DFT results

[r²SCAN] W₂BaO₆ (space group Cmcm): D_calc = 7.89 g/cm^3, E_hull (compound itself excluded from the hull) = 42 meV per atom, cohesive energy Ec = 6.47 eV/atom, DOS(EF) = 0.28 per eV per atom
[DFT-LDA] TiGaSi (space group Cmcm): magnetic moment per atom = 0.00 Bohr magnetons per atom
[r²SCAN+rVV10] In₂LiI₃ (space group Pnma): incompressibility = 16 GPa
[r²SCAN] Heusler InZrCu₂(331) surface: work function = 4.44 eV
[r²SCAN] InPu₂ (space group P6₃/mmc): largest atomic magnetic moment = 5.55 μB, μ0M = 0.00 T, abs((N_↑ − N_↓)/(N_↑ + N_↓)) at EF = 0.00 %, energy of the lowest non-ferromagnetic order relative to the ferromagnetic state = -13 meV per magnetic atom
[band alignment (HSE06, as a correction to r²SCAN)] cubic MgPb₂TeO₆(110) surface (remark: about 1.2 eV less on a face of like energy; the crystal distorts in a learned potential): Ev(cubic SiC) − Ev at the HSE06 level = 0.41 eV, HSE06 barrier height min(Φe, Φh) from SiC (cubic) for the most stable surface orientation = 0.41 eV
[r²SCAN] TaIrO₄ (space group Cmmm): volume per atom = 11.3 Å^3/atom
[r²SCAN] Mg5Pt3 (space group C2/m): surface energy γ of the lowest-energy face in its most stable termination = 0.77 J/m2, work function Φ for the most stable facet and termination = 3.33 eV
[r²SCAN] VCr2C2 (space group Cmcm), (130) surface: work function = 4.38 eV
[r²SCAN] rock-salt ThN (space group Fm-3m): G = 91 GPa, Young modulus = 236 GPa
[r²SCAN] Rh₃BaGe₂ (space group Imma): formation enthalpy = -0.72 eV/atom
[r²SCAN] monoclinic tricobalt tetraselenide(201̄) surface: surface energy = 0.41 J/m2